At the r2SCAN level, cleavage on the (110) plane of RhSi (P213) (B20 structure, cut between atomic planes 0.44 Å apart, with Si outermost on both sides) shows a traction at a rigid opening displacement of 1.05 Å of 19.2 GPa, a traction at a rigid opening displacement of 1.4 Å of 9.42 GPa, a traction at a rigid opening displacement of 1.9 Å of 4.02 GPa, a traction at a rigid opening displacement of 2.6 Å of 1.86 GPa and a traction at a rigid opening displacement of 3.6 Å of 0.67 GPa.
According to r2SCAN, decohesion at a (001) layer of niobium atoms substituting for molybdenum in molybdenum disilicide (I4/mmm, No. 139) (C11b structure, 2.44 Nb per nm² or 1 per 4 primitive cells of the plane, charge-neutral cell, cleaved between atomic planes 1.33 Å apart, Si-terminated on both sides) has a traction at a rigid opening displacement of 0.25 Å of 26.6 GPa, a traction at a rigid opening displacement of 0.45 Å of 33.7 GPa, a traction at a rigid opening displacement of 0.58 Å of 34.6 GPa, a traction at a rigid opening displacement of 0.65 Å of 34.4 GPa, a traction at a rigid opening displacement of 0.9 Å of 31.2 GPa and a traction at a rigid opening displacement of 1.4 Å of 18.8 GPa.
At the r2SCAN level, (010) cleavage of gallium(III) oxide (C2/m, No. 12) (β-gallia lattice (β = 104°, b the shortest and a the longest axis), cut across a 1.52 Å interlayer gap, both sides terminated with Ga and O together) shows a traction at a rigid opening displacement of 1.4 Å of 15.7 GPa, a traction at a rigid opening displacement of 1.9 Å of 7.40 GPa, a traction at a rigid opening displacement of 2.6 Å of 2.74 GPa and a traction at a rigid opening displacement of 3.6 Å of 1.32 GPa.
At the r2SCAN level, decohesion at a (011̄2) layer of calcium atoms substituting for aluminum in aluminum oxide (R3̄c, No. 167) (corundum-type structure, 2.05 Ca per nm² or 1 per 2 primitive cells of the plane, neutral cell, cut between atomic planes 1.35 Å apart, with O outermost on both sides) shows a traction at a rigid opening displacement of 0.25 Å of 35.6 GPa, a traction at a rigid opening displacement of 0.4 Å of 39.5 GPa, a traction at a rigid opening displacement of 0.45 Å of 39.3 GPa, a traction at a rigid opening displacement of 0.65 Å of 34.9 GPa, a traction at a rigid opening displacement of 0.9 Å of 26.5 GPa and a traction at a rigid opening displacement of 1.4 Å of 13.0 GPa.
According to r2SCAN, (111) cleavage with H occupying interstitial sites on the fracture plane in iridium (Fm3̄m, No. 225) (hydrogen sheet concentration 5.21/nm², equivalent to 1 in every 3 primitive planar cells, neutral supercell, split at an interlayer distance of 2.22 Å) has a traction at a rigid opening displacement of 0.25 Å of 30.4 GPa, a traction at a rigid opening displacement of 0.45 Å of 34.3 GPa, a traction at a rigid opening displacement of 0.65 Å of 30.5 GPa, a traction at a rigid opening displacement of 0.9 Å of 22.8 GPa, a traction at a rigid opening displacement of 1.4 Å of 10.7 GPa and a traction at a rigid opening displacement of 2.2 Å of 3.05 GPa.
At the r2SCAN level, (110) cleavage of titanium disilicide (Cmcm, No. 63) (C49 structure, axes a < c < b, cleaved across a 0.70 Å interplanar gap, both faces Ti-terminated) (remark: r2SCAN probably overstates the clean faces' magnetism) shows a traction at a rigid opening displacement of 0.15 Å of 15.2 GPa, a traction at a rigid opening displacement of 0.3 Å of 24.0 GPa, a traction at a rigid opening displacement of 0.45 Å of 28.1 GPa, a traction at a rigid opening displacement of 0.56 Å of 28.9 GPa, a traction at a rigid opening displacement of 0.6 Å of 28.9 GPa and a traction at a rigid opening displacement of 0.8 Å of 26.5 GPa.
According to r2SCAN, cleavage through a sheet of Ca on Cu sites in the (100) plane of Cu (Fm-3m) (3.92 Ca per nm² or 1 per 4 primitive cells of the plane, neutral cell, cut between atomic planes 1.79 Å apart) has a traction at a rigid opening displacement of 2.2 Å of 4.29 GPa.
At the r2SCAN level, (110) cleavage of quicklime (Fm3̄m, No. 225) (calcium and oxygen in the top layer of each fracture surface, split between planes spaced 1.69 Å apart) shows a traction at a rigid opening displacement of 0.15 Å of 11.0 GPa, a traction at a rigid opening displacement of 0.3 Å of 17.6 GPa, a traction at a rigid opening displacement of 0.45 Å of 21.1 GPa, a traction at a rigid opening displacement of 0.6 Å of 22.3 GPa, a traction at a rigid opening displacement of 0.8 Å of 21.6 GPa and a traction at a rigid opening displacement of 1.05 Å of 19.0 GPa.
At the r2SCAN level, (111) cleavage with He occupying interstitial sites on the fracture plane in rhodium metal (Fm3̄m, No. 225) (helium sheet concentration 4.0/nm², equivalent to 1 in every 4 primitive planar cells, neutral supercell, split at an interlayer distance of 2.19 Å) (remark: r2SCAN probably overstates the clean faces' magnetism) shows a traction at a rigid opening displacement of 0.25 Å of 14.3 GPa, a traction at a rigid opening displacement of 0.45 Å of 16.9 GPa, a traction at a rigid opening displacement of 0.65 Å of 16.2 GPa, a traction at a rigid opening displacement of 0.9 Å of 13.7 GPa, a traction at a rigid opening displacement of 1.4 Å of 8.21 GPa and a traction at a rigid opening displacement of 2.2 Å of 3.11 GPa.
At the r2SCAN level, (101̄0) cleavage with B occupying interstitial sites on the fracture plane in tantalum nitride (P6̄m2, No. 187) (WC-type lattice, B density 2.95 nm⁻² or 1 in 4 primitive plane cells, charge-neutral cell, cut between atomic layers 1.70 Å apart, exposing N on one side and Ta on the other) (remark: r2SCAN probably overstates the clean faces' magnetism) shows a traction at a rigid opening displacement of 0.25 Å of 52.5 GPa, a traction at a rigid opening displacement of 0.45 Å of 59.1 GPa, a traction at a rigid opening displacement of 0.65 Å of 53.0 GPa, a traction at a rigid opening displacement of 0.9 Å of 36.4 GPa, a traction at a rigid opening displacement of 1.4 Å of 11.4 GPa and a traction at a rigid opening displacement of 2.2 Å of 2.06 GPa.
According to r2SCAN, (101̄0) cleavage of hafnium diboride (P6/mmm, No. 191) (structure type: AlB₂, bulk layer spacing at the cut: 0.91 Å, terminations of the two faces: Hf/B) (remark: r2SCAN probably overstates the clean faces' magnetism) has a traction at a rigid opening displacement of 1.05 Å of 44.1 GPa, a traction at a rigid opening displacement of 1.4 Å of 28.6 GPa, a traction at a rigid opening displacement of 1.9 Å of 19.3 GPa, a traction at a rigid opening displacement of 2.6 Å of 11.9 GPa and a traction at a rigid opening displacement of 3.6 Å of 4.68 GPa.
According to r2SCAN, (101̄0) cleavage of rhenium (P6₃/mmc, No. 194) (fracture between adjacent planes of atoms initially 1.59 Å apart) (remark: in r2SCAN the structure is unstable, or nearly so, even before it's strained) has a traction at a rigid opening displacement of 1.05 Å of 31.1 GPa, a traction at a rigid opening displacement of 1.4 Å of 23.3 GPa, a traction at a rigid opening displacement of 1.9 Å of 13.5 GPa, a traction at a rigid opening displacement of 2.6 Å of 5.60 GPa and a traction at a rigid opening displacement of 3.6 Å of 1.43 GPa.
At the r2SCAN level, (111) cleavage of cadmium sulphide (F4̄3m, No. 216) (cleaved between atomic layers 2.54 Å apart, one surface Cd-terminated and the other S-terminated) shows a traction at a rigid opening displacement of 0.15 Å of 6.88 GPa, a traction at a rigid opening displacement of 0.3 Å of 10.5 GPa, a traction at a rigid opening displacement of 0.45 Å of 12.1 GPa, a traction at a rigid opening displacement of 0.6 Å of 12.6 GPa, a traction at a rigid opening displacement of 0.8 Å of 12.2 GPa and a traction at a rigid opening displacement of 1.05 Å of 10.8 GPa.
According to r2SCAN, (210) cleavage of titanium carbide (Fm3̄m, No. 225) (titanium and carbon in the top layer of each fracture surface, split between planes spaced 0.97 Å apart) has a traction at a rigid opening displacement of 1.05 Å of 34.2 GPa, a traction at a rigid opening displacement of 1.4 Å of 24.3 GPa, a traction at a rigid opening displacement of 1.9 Å of 13.5 GPa, a traction at a rigid opening displacement of 2.6 Å of 5.31 GPa and a traction at a rigid opening displacement of 3.6 Å of 1.26 GPa.
At the PBEsol level, cleavage on the (001) plane of FePt (P4/mmm) (L10 structure, cut between atomic planes 1.86 Å apart, with Fe outermost on one side and Pt on the other) shows a traction at a rigid opening displacement of 1.4 Å of 20.0 GPa, a traction at a rigid opening displacement of 1.9 Å of 10.7 GPa, a traction at a rigid opening displacement of 2.6 Å of 3.79 GPa and a traction at a rigid opening displacement of 3.6 Å of 0.61 GPa.
According to r2SCAN, (311) cleavage of ruthenium (Fm3̄m, No. 225) (fracture between adjacent planes of atoms initially 1.14 Å apart) (remark: r2SCAN probably overstates the clean faces' magnetism) has a traction at a rigid opening displacement of 0.15 Å of 21.2 GPa, a traction at a rigid opening displacement of 0.3 Å of 33.0 GPa, a traction at a rigid opening displacement of 0.45 Å of 38.4 GPa, a traction at a rigid opening displacement of 0.6 Å of 39.8 GPa, a traction at a rigid opening displacement of 0.8 Å of 38.3 GPa and a traction at a rigid opening displacement of 1.05 Å of 33.5 GPa.